r²SCAN+U gives BaMnSi3O9 in P-6c2 a bandgap pressure coefficient αP of 62.3 meV/GPa, a computed volume deformation potential of the band gap aV of -8.09 eV, a computed direct-gap volume deformation potential aV of -8.09 eV, a volume dependence of the magnetic moment, ∂ln m/∂ln V of 0.36 and a bulk modulus −V(∂P/∂V) of 130 GPa.